Simulation summary

Compound & Symmetry & Case & Functional & Calculated band gap E$_{g}$ [eV] \\
\hline
PbCaO$_{2}$ & Pnma, no. 62 & at a pressure of 8 GPa & vdW-DF3-opt2 & 1.90 \\